compound; case; method; remark; result
amorphous HfO₂ with 6.7 OH per 100 Å² of surface; "reaction O-H* + HfCp(NMe2)3 → O-Hf(C5H5)(NMe2)2* + HNMe2 (HfCp(NMe2)3 = (cyclopentadienyl)tris(dimethylamido)hafnium) at a full inhibitor layer of trimethoxy(propyl)silane (bound by Si(nPr)(OMe)3 + H* → SiC5H13O2* + CH4O; 2.5 per nm²), 1.19 nm² supercell"; r2SCAN+rVV10; "not checked against measurements; from a constrained structure, not a true saddle; one patch of a glass that a learned potential made"; "transition-state level, with the zero of energy at the separated reactants 3.37 eV; activation energy Ea referenced to the adsorbed state 4.09 eV; shift of the transition-state energy by the inhibitor, inhibited less uninhibited surface, each at its best site 5.10 eV"
clean (0001) surface of ruthenium; "reaction [C4H10O3P]H* + Ru(EtCp)2 → [C4H10O3P]Ru(EtCp)* + EtCpH (Ru(EtCp)2 = bis(ethylcyclopentadienyl)ruthenium) at a full inhibitor layer of butylphosphonic acid (bound by BuPO3H2 → PC4H10O3* + ½ H2; 5.7 per nm²), 1.57 nm² supercell"; optB88-vdW//r2SCAN+rVV10; "not checked against measurements; from a constrained structure, not a true saddle; the reference layer relaxed to a lower form"; "transition-state level, with the zero of energy at the separated reactants 6.73 eV; activation energy Ea referenced to the adsorbed state 7.62 eV"
a-Si₃N₄ surface bearing 4.3 NH₂ groups and 4.3 NH groups per nm²; "reaction [C5H7O2]* + HfCp2Me2 → Me* + [C5H7O2]Hf(C5H5)2Me (HfCp2Me2 = bis(cyclopentadienyl)dimethylhafnium) at a full inhibitor layer of acetylacetone (enol) (bound by Hacac + NH2* → C5H7O2* + NH3; 3.4 per nm²), less one molecule per cell,, 1.16 nm² supercell"; ωB97M-V//r2SCAN+rVV10; "not checked against measurements; from a constrained structure, not a true saddle; its edge-sharing tetrahedra may be unusually reactive; one patch of a glass that a learned potential made; the slab has a lower form"; "transition-state level, with the zero of energy at the separated reactants 3.67 eV; activation energy Ea referenced to the adsorbed state 4.61 eV"
amorphous SiO2 with 4.1 OH per nm²; "reaction [C2H3O2]* + Hf(NEtMe)4 → NEtMe* + [C2H3O2]Hf(NEtMe)3 (Hf(NEtMe)4 = tetrakis(ethylmethylamido)hafnium) at a full inhibitor layer of acetic acid (bound by AcOH + OH* → C2H3O2* + H2O; 3.4 per nm²), 1.45 nm² cell"; r2SCAN+rVV10; "not checked against measurements; an unconfirmed saddle; one patch of a glass that a learned potential made; the slab has a lower form"; "transition-state level, with the zero of energy at the separated reactants -0.26 eV; activation energy Ea referenced to the adsorbed state 0.76 eV"
clean (110) surface of tungsten; "reaction HfCl4 → HfCl3* + Cl* at a full inhibitor layer of (dimethylamino)dimethyl(octyl)silane (bound by SiMe2(nOct)(NMe2) → SiC11H26N* + CH3*; 1.3 per nm²), less one molecule per cell,, 1.48 nm² supercell"; rev-vdW-DF2//r2SCAN+rVV10; not checked against measurements; "transition-state level, with the zero of energy at the separated reactants -2.26 eV; activation energy Ea referenced to the adsorbed state -0.02 eV; shift of the transition-state energy by the inhibitor, inhibited less uninhibited surface, each at its best site 0.36 eV; adsorbed-product state energy with respect to the isolated reactants -2.52 eV"
amorphous Al2O3 with 7.2 OH per nm²; "reaction O-H* + AlMe3 → O-AlMe2* + CH4 (AlMe3 = trimethylaluminium) at a full inhibitor layer of aniline (bound by aniline + OH* → C6H6N* + H2O; 4.5 per nm²), 1.11 nm² cell"; rev-vdW-DF2//r2SCAN+rVV10; "not checked against measurements; one patch of a glass that a learned potential made; the slab has a lower form"; "transition-state level, with the zero of energy at the separated reactants 0.78 eV; activation energy Ea referenced to the adsorbed state 1.16 eV; shift of the transition-state energy by the inhibitor, inhibited less uninhibited surface, each at its best site 2.10 eV; adsorbed-product state energy with respect to the isolated reactants -0.39 eV; reaction energy from the separated reactants to the separated products -2.02 eV"
bare Mo(110); "reaction [C2H5O]* + Mo(NtBu)2(NMe2)2 → NMe2* + [C2H5O]Mo(NtBu)2(NMe2) (Mo(NtBu)2(NMe2)2 = bis(tert-butylimido)bis(dimethylamido)molybdenum) at a full inhibitor layer of ethanol (bound by EtOH → C2H5O* + ½ H2; 5.9 per nm²), 1.54 nm² cell"; r2SCAN+rVV10; "not checked against measurements; from a constrained structure, not a true saddle"; "transition-state level, with the zero of energy at the separated reactants 0.94 eV; activation energy Ea referenced to the adsorbed state 1.71 eV"
bare TiN(100) slab; "reaction SiPh(OMe)3 → C9H13O3Si* + H* (by C-H scission, with the H going to the surface's N; SiPh(OMe)3 = trimethoxy(phenyl)silane), 1.16 nm² supercell"; r2SCAN+rVV10; this method missed its lab check on barriers; transition-state level, with the zero of energy at the separated reactants -1.07 eV